DFT results

Formula  Case  Theory  Remark  Result
Pm-3m PrMg(100) on F-43m TiNiSn(100)  -  r2SCAN+rVV10  this method failed a lab check: work of separation  work of separation 2.49 J m-2
interface of In0.5625Ga0.4375Sb with In0.5Al0.5Sb, coherently strained to (001)-oriented In0.5625Al0.4375Sb  -  HSE06 + SOC  -  band offset CBM(In0.5Al0.5Sb) − CBM(In0.5625Ga0.4375Sb) 0.588 eV; band offset VBM(In0.5625Ga0.4375Sb) − VBM(In0.5Al0.5Sb) 0.243 eV; computed band gap Eg of In0.5625Ga0.4375Sb 0.135 eV; computed band gap Eg of In0.5Al0.5Sb 0.966 eV
H as an interstitial at the interface of PtSi(001) on Si(001)  0.84×10¹⁴ per cm²  HSE06  another sort of site lies lower; an idealized interface; the same calculation in r2SCAN failed its lab check  segregation energy from bulk Si -1.53 eV; E_seg (relative to bulk PtSi) -1.49 eV; partition energy in PtSi relative to Si -0.04 eV; change in electron barrier height upon doping -0.06 eV
RhIn/diamond(110) interface  -  r2SCAN with HSE06 band edges  this method failed its lab check  n-type SBH 4.13 eV; p-type SBH 1.17 eV
ScCo/β-Ga2O3(001) interface  -  r2SCAN with HSE06 band edges  this method failed its lab check  n-type SBH -0.07 eV; p-type SBH 4.26 eV
interface of AlAs0.9375P0.0625 with Al0.5625Ga0.4375As, coherently strained to (001)-oriented GaAs  -  HSE06 + SOC  -  band offset CBM(Al0.5625Ga0.4375As) − CBM(AlAs0.9375P0.0625) 0.257 eV; band offset VBM(AlAs0.9375P0.0625) − VBM(Al0.5625Ga0.4375As) -0.288 eV; computed band gap Eg of AlAs0.9375P0.0625 1.987 eV; computed band gap Eg of Al0.5625Ga0.4375As 1.956 eV
amorphous Y0.7Hf0.3O1.65 on monolayer MoSe2  -  r2SCAN  a learned potential made the glass; this method failed its lab check  density of the dielectric 6.250 g cm⁻³; high-frequency dielectric constant of the insulator 3.894
Ag/β-Ga2O3(010) interface  -  r2SCAN  -  γ_int 1.87 J m-2